According to r2SCAN, Ti3TaGe2C2 (space group P3m1) has a DOS at the Fermi level of 0.40 per eV per atom.